With r2SCAN+rVV10, we obtain for monoclinic SnTeSe4 in P2/m, No. 10 a Vzz at the Sn nucleus of 0.35 ×10²¹ V/m², a η of the EFG at Sn of 0.93, a Vzz at the Te nucleus of 2.24 ×10²¹ V/m² and a η of the EFG at Te of 0.70.

Calculations on tetragonal NaMgBi in P4/nmm, No. 129 with r2SCAN+rVV10 yield an electron effective mass for density of states calculations of 0.071 m0, a conduction band effective density of states Nc at 300 K of 4.8e+17 cm^-3, a ΔE to next CB of 0.38 eV, a hole effective mass mh* of 0.37 m0, a valence band DOS mass of 2.2 m0 and a hole effective density of states (Nv) at 300 K of 8.3e+19 cm^-3.

With r2SCAN+U, we obtain for cubic Ba2LuNpO6 in Fm-3m, No. 225 an average net Bader charge per Ba atom of 1.59 e, an average net Bader charge per Lu atom of 2.18 e, an average net Bader charge per Np atom of 2.64 e and an average net Bader charge per O atom of -1.33 e.

With r2SCAN+rVV10, we obtain for robinsonite (Pb4Sb6S13) a valence band DOS mass of 2.1 m0, a hole effective density of states (Nv) at 300 K of 7.4e+19 cm^-3 and an energy spacing of the two uppermost valence bands of 0.03 eV.

With r2SCAN meta-GGA, we obtain for tetragonal Ni9AlGe2 in P4/mmm, No. 123 (remark: metallic, and in good metals electrons carry most of the heat) a ratio of bulk modulus to shear modulus of 2.05, a longitudinal wave velocity of 6.28 km/s, a speed of sound (transverse waves) of 3.42 km/s, a Debye sound velocity vD of 3.81 km/s, a θ_Debye of 510 K and a minimum lattice thermal conductivity of 1.5 W/mK.

Calculations on orthorhombic Hf3GeAs2 in Immm, No. 71 with r2SCAN meta-GGA yield a 44 component of the elastic stiffness tensor in Voigt notation of 47.0 GPa, a 55 component of the elastic stiffness tensor in Voigt notation of 134 GPa and a 66 component of the elastic stiffness tensor in Voigt notation of 47.2 GPa.

With HSE06 hybrid DFT, we obtain for tetragonal Tl2AgMnCl6 in I4/m, No. 87 a calculated Eg (one spin channel) of 4.94 eV.

Calculations on MoPd8 in I4/mmm with r2SCAN meta-GGA (remark: metallic, and in good metals electrons carry most of the heat) yield a ratio of bulk modulus to shear modulus of 2.89, a longitudinal wave velocity of 4.99 km/s, a speed of sound (transverse waves) of 2.43 km/s, a Debye sound velocity vD of 2.73 km/s, a θ_Debye of 330 K and a minimum lattice thermal conductivity of 0.91 W/mK.

With r2SCAN+U, we obtain for tavorite-type Fe(SO4)(OH) an avg. spin mag. moment per Fe (own + induced) of 5 μB.

With r2SCAN meta-GGA, we obtain for orthorhombic Mg4NiIn in Immm, No. 71 a mean Bader atomic volume of magnesium of 8.2 Å^3, a mean Bader atomic volume of nickel of 34.8 Å^3 and a mean Bader atomic volume of indium of 53.2 Å^3.

With r2SCAN+U+rVV10, we obtain for cubic TlCrBr3 in Pm-3m, No. 221 a real dielectric function ε1(633 nm) of 2.5 and an imaginary part of the dielectric constant at a wavelength of 633 nm of 0.22.

With r2SCAN meta-GGA, we obtain for PdCu2Zn3 in P4/mmm a volume per atom of 13 Å³ per atom.

With r2SCAN meta-GGA, we obtain for rhombohedral AgCoSe2 in R3m, No. 160 an average net Bader charge per Ag atom of 0.33 e, an average net Bader charge per Co atom of 0.62 e and an average net Bader charge per Se atom of -0.47 e.

With r2SCAN meta-GGA, we obtain for orthorhombic TmAsS in Pnma, No. 62 an absolute value of the nuclear quadrupole coupling constant of sulfur of 4.43 MHz and a maximum sulfur nuclear quadrupole resonance (NQR) frequency of 2.22 MHz.

Calculations on orthorhombic Sn3O2F2 in Pnma, No. 62 with r2SCAN+rVV10 yield a 2p orbital population per F atom (occupied states) of 5.6 and a centroid of the occupied F 2p PDOS (E_VBM = 0) of -4.31 eV.

With r2SCAN+rVV10, we obtain for triclinic InSnICl2 in P1, No. 1 a nearest-neighbour Sn–Cl distance of 2.63 angstrom, a nearest-neighbour Sn–I distance of 2.94 angstrom and a nearest-neighbour In–Cl distance of 2.95 angstrom.